Calculated properties

Crystal	System	Theory	Remark	Result
the reaction N2H4* → 2 NH2* on Ir(211) precovered with 1.6 (EtCp) per nm²	1.82 nm² cell	harmonic transition-state theory on r2SCAN+rVV10//rev-vdW-DF2	the same calculation in rev-vdW-DF2 missed its lab check on clean surfaces' barriers	decadic logarithm of the forward rate coefficient in s⁻¹ at 200 °C 11.1; decadic logarithm of the forward rate coefficient in s⁻¹ at 300 °C 11.5; decadic logarithm of the forward rate coefficient in s⁻¹ at 400 °C 11.7; log10 of the site-normalized backward rate constant in s⁻¹ at unit coverages, 300 °C -12.1
reaction MoO2(acac)2* → MoO(acac)2* + O* on Mo(111)	acac: acetylacetonate	harmonic transition-state theory on rev-vdW-DF2	this method missed its lab check on barriers; only an estimate, as no saddle converged	decadic logarithm of the forward rate coefficient in s⁻¹ at 200 °C 7.4; decadic logarithm of the forward rate coefficient in s⁻¹ at 300 °C 8.4; decadic logarithm of the forward rate coefficient in s⁻¹ at 400 °C 9.1; log10 of the site-normalized backward rate constant in s⁻¹ at unit coverages, 300 °C 0.8; log10 of the reactive sticking coefficient at 300 °C 0.0
reaction Rh(EtCp)(cod)* + H* → Rh(cod)* + EtCpH* on Rh(100)	EtCpH: 1-ethylcyclopentadiene, cod: 1,5-cyclooctadiene	harmonic transition-state theory on r2SCAN+rVV10//rev-vdW-DF2	the same calculation in rev-vdW-DF2 missed its lab check on barriers; an adsorbed state has a lower form, perhaps behind a barrier; may include the slab's own magnetism; the program warned about an electronic state; only an estimate, as no saddle converged	common logarithm of the rate constant of the forward reaction in s⁻¹ per site, at 200 °C and unit coverages 3.5; common logarithm of the rate constant of the forward reaction in s⁻¹ per site, at 300 °C and unit coverages 5.1; common logarithm of the rate constant of the forward reaction in s⁻¹ per site, at 400 °C and unit coverages 6.2
reaction NiCp(NO)* → Ni(NO)* + (Cp)* on Ni-terminated δ-Ni2Si(100) (axes b < a < c) precovered with 4.8 I per nm²	A = 1.05 nm²	harmonic transition-state theory on r2SCAN+rVV10//rev-vdW-DF2	the same calculation in rev-vdW-DF2 missed its lab check on clean surfaces' barriers; the saddle has no imaginary mode on a rigid slab; may be too fast, as any rise to the separated fragments isn't counted	decadic logarithm of the forward rate coefficient in s⁻¹ at 200 °C 1.7; decadic logarithm of the forward rate coefficient in s⁻¹ at 300 °C 3.6; decadic logarithm of the forward rate coefficient in s⁻¹ at 400 °C 4.9; log10 of the reactive sticking coefficient at 300 °C, neglecting site blocking by the layer 0.0
the reaction RuCp2* → Ru(cyclo[CCHCHCHCH])(Cp)* + H* on Ru(10-15) precovered with 8.9 CO per nm²	1.69 nm² cell	harmonic transition-state theory on RPBE//rev-vdW-DF2	an adsorbate's ring lies on the surface, and has nearly left its metal; may be too fast, as any rise to the separated fragments isn't counted; the reactant is unbound in this method, so this means little	decadic logarithm of the forward rate coefficient in s⁻¹ at 200 °C 3.8; decadic logarithm of the forward rate coefficient in s⁻¹ at 300 °C 5.4; decadic logarithm of the forward rate coefficient in s⁻¹ at 400 °C 6.6
dissociation of adsorbed HfHNF into adsorbed HfHF and N on Hf/N-terminated HfN(100)	-	harmonic transition-state theory on RPBE//rev-vdW-DF2	-	decadic logarithm of the forward rate coefficient in s⁻¹ at 200 °C -20.6; decadic logarithm of the forward rate coefficient in s⁻¹ at 300 °C -14.8; decadic logarithm of the forward rate coefficient in s⁻¹ at 400 °C -10.7; log10 of the site-normalized backward rate constant in s⁻¹ at unit coverages, 300 °C 7.0
elementary step *NiCl2 → *NiCl + *Cl on the Ni/Si-terminated (010) facet of NiSi in the cell setting with b < a < c	-	harmonic transition-state theory on rev-vdW-DF2	this method missed its lab check on barriers; the saddle has no imaginary mode on a rigid slab; it probably has a faster way to split	decadic logarithm of the forward rate coefficient in s⁻¹ at 200 °C 12.1; decadic logarithm of the forward rate coefficient in s⁻¹ at 300 °C 12.1; decadic logarithm of the forward rate coefficient in s⁻¹ at 400 °C 12.1; log10 of the site-normalized backward rate constant in s⁻¹ at unit coverages, 300 °C 7.5; log10 of the reactive sticking coefficient at 300 °C 0.0
Langmuir–Hinshelwood step Ni(CH2CHCH2)* + H* → Ni* + CH3CHCH2* on Al-terminated NiAl(100)	-	harmonic transition-state theory on rev-vdW-DF2	this method missed its lab check on barriers; a lower minimum lies just before the saddle	common logarithm of the rate constant of the forward reaction in s⁻¹ per site, at 200 °C and unit coverages -1.2; common logarithm of the rate constant of the forward reaction in s⁻¹ per site, at 300 °C and unit coverages 1.3; common logarithm of the rate constant of the forward reaction in s⁻¹ per site, at 400 °C and unit coverages 3.1
Pt(C2H5)F5* dissociation into PtF5* and C2H5* on Pt(111)	-	harmonic transition-state theory on optB88-vdW//rev-vdW-DF2	the same calculation in rev-vdW-DF2 missed its lab check on barriers; only an estimate, as no saddle converged	decadic logarithm of the forward rate coefficient in s⁻¹ at 200 °C -6.6; decadic logarithm of the forward rate coefficient in s⁻¹ at 300 °C -3.3; decadic logarithm of the forward rate coefficient in s⁻¹ at 400 °C -1.0; log10 of the site-normalized backward rate constant in s⁻¹ at unit coverages, 300 °C -2.1
reaction SiH4* → SiH3* + H* on Co/Si-terminated CoSi(100) precovered with 1.9 (EtCp) per nm²	A = 1.56 nm²	harmonic transition-state theory on RPBE//rev-vdW-DF2	it may split as it lands; the saddle has no imaginary mode on a rigid slab; the saddle is mainly another motion than the bond's breaking	decadic logarithm of the forward rate coefficient in s⁻¹ at 200 °C 11.3; decadic logarithm of the forward rate coefficient in s⁻¹ at 300 °C 11.4; decadic logarithm of the forward rate coefficient in s⁻¹ at 400 °C 11.5
reaction AlCpCl2* → AlCpCl* + Cl* on Al-terminated D023-ZrAl3(110)	-	harmonic transition-state theory on RPBE//rev-vdW-DF2	-	decadic logarithm of the forward rate coefficient in s⁻¹ at 200 °C 12.3; decadic logarithm of the forward rate coefficient in s⁻¹ at 300 °C 12.4; decadic logarithm of the forward rate coefficient in s⁻¹ at 400 °C 12.4; log10 of the site-normalized backward rate constant in s⁻¹ at unit coverages, 300 °C 10.7; log10 of the reactive sticking coefficient at 300 °C 0.0
surface reaction CH2CCH* → CH2C* + CH* on tetragonal MoSi2(110) (Mo/Si termination)	-	harmonic transition-state theory on rev-vdW-DF2	this method missed its lab check on barriers	decadic logarithm of the forward rate coefficient in s⁻¹ at 200 °C 0.0; decadic logarithm of the forward rate coefficient in s⁻¹ at 300 °C 2.5; decadic logarithm of the forward rate coefficient in s⁻¹ at 400 °C 4.3; log10 of the site-normalized backward rate constant in s⁻¹ at unit coverages, 300 °C -5.6